MACE-MPA-0+D3(BJ) (machine-learned potential) gives Se1 Te1 W1 (P-6m2, hexagonal) (ε_biax = +0.75% in the (0001) plane) a strain-induced change in total energy of 1.317 meV/atom and an average in-plane stress (σxx + σyy)/2 (tensile > 0) of 1.271 GPa. PBEsol gives ordered Na0.6Li0.4F (R-3m, rhombohedral) (uniaxial [0001] strain of +1.5%) a strain-induced change in total energy of 0.539 meV/atom and a uniaxial stress (+ tensile, − compressive) of 1.444 GPa.